Simulation summary

## Li2ZnSiSe4 (space group I-42m), face: (0 0 1)
r2SCAN+rVV10 results
remark: with most of the surface rearranged
share of the equilibrium shape on {001}: 9 %

## PrNiSb (space group F$\bar{4}$3m)
r2SCAN+rVV10 results
remark: 4f moments left out
magnetic moment: 0.00 μB per atom